Computed values

When tetragonal Ag2HgSiTe4 [I-42m, #121] is calculated with r2SCAN with spin-orbit coupling, the band gap by r2SCAN with spin-orbit coupling is 0.07 eV. When monoclinic Ge2SiAs3 [C2/m, #12] is calculated with r2SCAN with spin-orbit coupling, the band gap by r2SCAN with spin-orbit coupling is 0.80 eV.